First-principles data

a dielectric-dependent hybrid with spin–orbit coupling predicts that the junction between LaGaO<sub>3</sub> and LaAlO<sub>3</sub> on NdGaO<sub>3</sub>(001) has a hole barrier from LaGaO<sub>3</sub> into LaAlO<sub>3</sub> of -0.185 eV, a computed band gap E<sub>g</sub> of LaGaO<sub>3</sub> of 5.95 eV and a computed band gap E<sub>g</sub> of LaAlO<sub>3</sub> of 5.44 eV.
r²SCAN+rVV10 gives trigonal Ta<sub>2</sub>C (0001) on trigonal La<sub>2</sub>O<sub>3</sub> (0001) a smallest cross-interface atomic separation of 2.20 angstrom and an interface dipole Δ of 3.28 eV.